Calculations on Li2Ca2NdYF12 (space group C2) with r2SCAN0 yield a density of 4.01 g/cm3 and a formation energy with respect to competing phases of 62 meV/atom.
Calculations on AlSb3Zn3 (space group P-6m2) with r2SCAN+rVV10 yield a density of 5.66 g/cm3, a formation energy with respect to competing phases of 232 meV/atom, an E_coh of 2.32 eV per atom and a Fermi-level density of states of 0.21 per eV per atom.
Calculations on Ge3MoO6 (space group P-1) with r2SCAN+U yield a density of 4.48 g/cm3 and a formation energy with respect to competing phases of 70 meV/atom.
With r2SCAN, we obtain for CuS2Zr (space group P3m1) a density of 5.02 g/cm3, a formation energy with respect to competing phases of 163 meV/atom, an E_coh of 5.06 eV per atom and a Fermi-level density of states of 0.57 per eV per atom.
With r2SCAN, we obtain for Ca5Ge6O28SiTeZr3 (space group P1) a density of 5.07 g/cm3, a formation energy with respect to competing phases of 32 meV/atom and an E_coh of 5.73 eV per atom.
Calculations on Cr2Nb3WO12 (space group I41md) with r2SCAN+U yield a density of 6.27 g/cm3 and a formation energy with respect to competing phases of 28 meV/atom.
With r2SCAN, we obtain for Ta7C (space group C2/m) a density of 16.08 g/cm3, a formation energy with respect to competing phases of 38 meV/atom, an E_coh of 8.14 eV per atom and a Fermi-level density of states of 0.87 per eV per atom.
Calculations on Al4C4Cr (space group P6_3/mmc) with r2SCAN yield a density of 3.42 g/cm3, a formation energy with respect to competing phases of 127 meV/atom, an E_coh of 5.42 eV per atom and a Fermi-level density of states of 0.14 per eV per atom.
Calculations on CF8Sn (space group P-42_1m) with r2SCAN+rVV10 yield a density of 3.71 g/cm3, a formation energy with respect to competing phases of 7 meV/atom and an E_coh of 4.17 eV per atom.
Calculations on Cu3LaSb2 (space group P2_1/m) with r2SCAN+rVV10 yield a density of 7.75 g/cm3, a formation energy with respect to competing phases of 59 meV/atom, an E_coh of 4.21 eV per atom and a Fermi-level density of states of 0.28 per eV per atom.
Calculations on AsCdK4Sb (space group R3m) with r2SCAN yield a density of 2.65 g/cm3, a formation energy with respect to competing phases of 15 meV/atom and an E_coh of 1.97 eV per atom.
With r2SCAN+rVV10, we obtain for BO (space group Pnnm) a density of 2.23 g/cm3, a formation energy with respect to competing phases of 230 meV/atom and an E_coh of 6.53 eV per atom.
With r2SCAN, we obtain for AuGaO5Pd2 (space group Pm) a density of 8.35 g/cm3, a formation energy with respect to competing phases of 72 meV/atom, an E_coh of 4.01 eV per atom and a Fermi-level density of states of 0.10 per eV per atom.
With r2SCAN, we obtain for AgF3Pd (space group R-3c) a density of 6.48 g/cm3, a formation energy with respect to competing phases of 3 meV/atom and an E_coh of 3.23 eV per atom.
Calculations on CdO2Zr2 (space group I4/mmm) with r2SCAN yield a density of 6.77 g/cm3, a formation energy with respect to competing phases of 150 meV/atom, an E_coh of 5.81 eV per atom and a Fermi-level density of states of 0.25 per eV per atom.
Calculations on O3Sr4 (space group Pmmm) with r2SCAN yield a density of 4.31 g/cm3, a formation energy with respect to competing phases of 39 meV/atom, an E_coh of 4.75 eV per atom and a Fermi-level density of states of 0.18 per eV per atom.
With r2SCAN, we obtain for BeO2Rb2 (space group I4/mmm) a density of 3.38 g/cm3 and an E_coh of 4.06 eV per atom.
With r2SCAN, we obtain for CuMoNi2 (space group I4/mmm) a density of 9.62 g/cm3, a formation energy with respect to competing phases of 138 meV/atom, an E_coh of 4.61 eV per atom and a Fermi-level density of states of 0.50 per eV per atom.
With r2SCAN+rVV10, we obtain for ZrSnSiO6 (space group C2/m) a density of 5.52 g/cm3, a formation energy with respect to competing phases of 69 meV/atom and an E_coh of 6.39 eV per atom.
With r2SCAN, we obtain for F3La (space group P6_3/mmc) a density of 5.92 g/cm3, a formation energy with respect to competing phases of 19 meV/atom and an E_coh of 6.13 eV per atom. In experiments on F3La (P-3c1), the density is 5.94 g/cm³ (given as specific gravity) and the cohesive energy is 6.13 eV per atom (heats of formation).
Calculations on NiO3Pd2 (space group R-3m) with r2SCAN+U yield a density of 7.53 g/cm3, a formation energy with respect to competing phases of 258 meV/atom and a Fermi-level density of states of 0.41 per eV per atom.
Calculations on B2Cu2O6Sr (space group I-42m) with r2SCAN+U yield a density of 4.09 g/cm3 and a formation energy with respect to competing phases of 23 meV/atom. In experiments on B2Cu2O6Sr (I-42m), the density is 4.1 g/cm³ (tetragonal).
Calculations on FeSc (space group P2_1/m) with r2SCAN yield a density of 4.87 g/cm3, a formation energy with respect to competing phases of 45 meV/atom, an E_coh of 4.42 eV per atom and a Fermi-level density of states of 0.69 per eV per atom.
Calculations on AlB2IrRh4Sc2 (space group P4/mbm) with r2SCAN yield a density of 9.37 g/cm3, a formation energy with respect to competing phases of -1 meV/atom, an E_coh of 6.30 eV per atom and a Fermi-level density of states of 0.22 per eV per atom.
With r2SCAN+rVV10, we obtain for Be5SiP2 (space group I-4m2) a density of 2.19 g/cm3 and an E_coh of 4.01 eV per atom.
With r2SCAN+rVV10, we obtain for Pt2Te5Y2 (space group Pna2_1) (non-spin-polarized) a density of 7.96 g/cm3 and an E_coh of 4.66 eV per atom.
With r2SCAN, we obtain for CaFN (space group C2/m) a density of 2.85 g/cm3, a formation energy with respect to competing phases of 93 meV/atom and an E_coh of 4.94 eV per atom.
With r2SCAN, we obtain for BaCu2W (space group P-3m1) a density of 7.74 g/cm3, a formation energy with respect to competing phases of 65 meV/atom, an E_coh of 4.41 eV per atom and a Fermi-level density of states of 0.49 per eV per atom.
With r2SCAN, we obtain for Ba2CuSe3 (space group P4/nmm) a density of 5.43 g/cm3, a formation energy with respect to competing phases of 3 meV/atom, an E_coh of 4.26 eV per atom and a Fermi-level density of states of 0.24 per eV per atom.
With r2SCAN+rVV10, we obtain for ZnBeSe2 (space group I-42d) a density of 4.93 g/cm3, a formation energy with respect to competing phases of 9 meV/atom and an E_coh of 3.62 eV per atom.
Calculations on GaO6Sc2Ti (space group P1) with r2SCAN+U yield a density of 4.54 g/cm3 and a formation energy with respect to competing phases of 82 meV/atom.
Calculations on B34O9S28 (space group R3) with r2SCAN+rVV10 yield a density of 2.50 g/cm3, a formation energy with respect to competing phases of 32 meV/atom and an E_coh of 5.49 eV per atom.